Calculated properties

formula, case, theory, remark, "enthalpy minus the summed enthalpies of the isolated reactants, all at 298 K [kJ/mol]"
product adduct in the gas-phase ligand-exchange reaction of WOF4 with AlI3 to give WOF3I and AlFI2, spin multiplicity 1, PBE0-D3(BJ)//ωB97X-D3(BJ) (ωB97X-V for some structures), not checked against measurements, -107.6
reactant complex of the gas-phase abstraction Sc(Me-amd)Cp2 + CH3 → Sc(CH3NC(CH3)NCH2)Cp2 + CH4, "doublet; Me-amd: N,N'-dimethylacetamidinate", PBE0-D3(BJ)//ωB97X-D3(BJ), not checked against measurements, -6.0
product complex of the gas-phase protolysis Ir(Me-amd)(CO)2 + HI → IrI(CO)2 + HMe-amd, "singlet; HMe-amd: N,N'-dimethylacetamidine, Me-amd: N,N'-dimethylacetamidinate", r2SCAN-D4//ωB97X-D3(BJ), not checked against measurements, -152.8
reactant complex of the gas-phase insertion MoH2(EtCp)2 + SiF2 → MoH(SiHF2)(EtCp)2, spin multiplicity 1, r2SCAN-D4//ωB97X-D3(BJ), not checked against measurements, -64.4
reactant complex of the gas-phase reaction Ru(cymene) + C6H5OH → RuH(OC6H5)(cymene), "triplet; second reactant: a molecular model of a phenolic hydroxyl; surface modeled: an oxidised carbon mask, or a resist; cymene: p-cymene", r2SCAN-D4//ωB97X-D3(BJ) (ωB97X-V for some structures), not checked against measurements, -140.7
product adduct in the gas-phase ligand-exchange reaction of Rh(C2H5)Cl2 with Zn(C2H5)2 to give Rh(C2H5)2Cl and Zn(C2H5)Cl, spin multiplicity 1, r2SCAN-D4//ωB97X-D3(BJ), not checked against measurements; a ground state's spin is unsure, -248.3
the reactant complex of the gas-phase addition MoO2Cl2 + HCOOH → MoO(HCOO)(OH)Cl2, singlet, ωB97M-V//ωB97X-D3(BJ), not checked against measurements, -46.8
intermediate of the gas-phase ligand exchange Sc(MeCp)3 + Al(CH3)3 → Sc(MeCp)2(CH3) + Al(MeCp)(CH3)2, "singlet, with both the reactant and the product bonds", r2SCAN-D4//ωB97X-D3(BJ), not checked against measurements, -52.0
gas-phase InH(CH3)2···BH3 adduct formed prior to ligand exchange to InH2(CH3) and BH2CH3, spin multiplicity 1, PBE0-D3(BJ)//ωB97X-D3(BJ), not checked against measurements, -156.8
oxidative-addition intermediate for CoH(PF3)3(g) + H2(g) → CoH3(PF3)3(g), "singlet, with both the reactant and the product bonds", PBE0-D3(BJ)//ωB97X-D3(BJ) (ωB97X-V for some structures), not checked against measurements, -88.1
post-reactive complex in the gas-phase reaction of WH(O)F3 with H2 to give WH2(O)F2 and HF, spin multiplicity 1, r2SCAN-D4//ωB97X-D3(BJ), not checked against measurements, 98.3
intermediate in the gas-phase formation of BBr2Cl and TiBrCl3 from BBr3 and TiCl4 via ligand exchange, "singlet, with both the reactant and the product bonds", PW6B95-D3(BJ)//ωB97X-D3(BJ), not checked against measurements, 4.8
reactant complex of the gas-phase protolysis Ir(acac)(CO)2 + (CH3)2NNH2 → Ir(CH3N(CH3)NH)(CO)2 + Hacac, "singlet; Hacac: acetylacetone (enol), acac: acetylacetonate", ωB97M-V//ωB97X-D3(BJ), not checked against measurements, -27.3
reactant complex of the gas-phase abstraction Rh(EtCp)(chd) + Br → Rh(cyclo[CH2CHCHCHCHCH])(EtCp) + HBr, "doublet; chd: 1,3-cyclohexadiene", r2SCAN-D4//ωB97X-D3(BJ), not checked against measurements, -145.9
gas-phase MoH2Cl2···SiH4 adduct formed prior to ligand exchange to MoH3Cl and SiH3Cl, triplet spin state, ωB97M-V//ωB97X-D3(BJ), not checked against measurements, -24.9
the reactant complex of the gas-phase reaction MoH2Cp2 + Si(NH2)(OSiH3)3 → MoH(NH2)Cp2 + SiH(OSiH3)3, singlet; second reactant: a molecular model of an amino group on oxide; surface modeled: silicon oxynitride, ωB97M-V//ωB97X-D3(BJ), not checked against measurements, -40.9